Calculated properties

The (11-20) surface of InGaF6 (R-3) (5.2 Å film) was studied in r²SCAN, where its ionization potential equals 10.23 eV. Within PBEsol, a (11-20) thin film of HgAsP (with a thickness of about 9 Å, orientation given in the ordered crystal's own axes) is found to have an ionization potential of 4.65 eV. a trigonal NaKGe2As2(11-20) slab (P3m1, trigonal) (film thickness 7.6 Å) was studied in LAK, where its ionization potential equals 3.20 eV. a tetragonal BiCaO2I(100) slab (I4mm, tetragonal) (film thickness 6.0 Å) was studied in optB86b-vdW, where its ionization potential equals 4.22 eV. Within HISS, a trigonal CrLiRb2Br6(10-10) slab (P-3m1, trigonal) (film thickness 18.9 Å) is found to have an ionization potential of 6.93 eV. The (001) surface of YCuS2 (P212121) (18.5 Å film) was studied in HSE06, where its ionization potential equals 6.22 eV. a trigonal PbCoRuO6(11-20) slab (P312, trigonal) (film thickness 5.0 Å) was studied in HSE06, where its ionization potential equals 7.13 eV. a trigonal HgCd3Te4(11-20) slab (P3m1, trigonal) (film thickness 9.2 Å) was studied in HISS, where its ionization potential equals 6.03 eV.